First-principles data

* zinc-blende copper(I) iodide, (100) slab: band alignment (HSE06, as a correction to r2SCAN+rVV10) (remark: about 0.4 eV more on a face of like energy) HSE06 driving force for photocatalytic H₂ evolution at pH 7 0.77 eV